Computed values

At the PBE0 level, RbAsF6 in Fm-3m shows a volume of 23.8 Å³ per atom.
At the DFT (PBE) level, CuAl2-type Mo2B shows a net moment of 0.00 μB per atom.